Simulation summary

crystal, space group, system, method, result
Sb2Te3, -, "nanosheet, +1% in-plane biaxial strain", HSE06@PBE, computed E_gap 1.0 eV
ReS2Te2W, Pm, -, PBE+D3(BJ), density of states within about 0.4 eV of the Fermi energy 0.364 states/eV per atom